First-principles data

compound; space group; case; method; volume [Å³ per atom]
Sn4S3Te; Amm2; +0.8% isotropic strain within the (100) plane; optB88-vdW; 27.6